DFT results

Compound & Symmetry & Case & Functional & Result \\
\hline
MnPt2Ni2 & C2/m & - & r²SCAN+rVV10 & near-Fermi-level density of states (DOS, window half-width ≈ 0.4 eV) 0.895 states/eV per atom; spin polarization P close to the Fermi level -38.62 %; max. atomic spin moment ms 3.668 μ_B \\
Ni2B & #140 & external pressure of 8 GPa & CHGNet 0.3.0 (machine-learned potential) & minimum optical phonon frequency ω_min at the Γ point (imaginary modes negative) -253.9 1/cm \\
TiTaS3Se & #156 & - & rVV10 & C33 50.18 GPa; C44 13.06 GPa; Voigt-Reuss-Hill Poisson ratio ν_VRH 0.245 \\
Li2CdSn & F-43m & - & DFT (PBEsol) & near-Fermi-level density of states (DOS, window half-width ≈ 0.2 eV) 0.106 states/eV per atom; Drude plasma energy ħω_p averaged over directions 1.830 eV; direction-averaged ρλ 89.37 10⁻¹⁶ Ω m² \\
KTlH2I4 & #97 & - & PET-MAD-S 1.6 (machine-learned potential) & bulk modulus 13 GPa \\
PdSn & P63/mmc & on the lattice of AuSn & HSE06 hybrid DFT & near-Fermi-level density of states (DOS, window half-width ≈ 0.2 eV) 0.432 states/eV per atom; Fermi velocity averaged over the Fermi surface 9.858 10⁵ m/s \\
K2TlTaSe4 & I-42m & - & r2SCAN meta-GGA & formation enthalpy -1.1 eV per atom \\
KScS2 & #164 & - & DFT (PBEsol) & calculated Eg (direct) 2.148 eV \\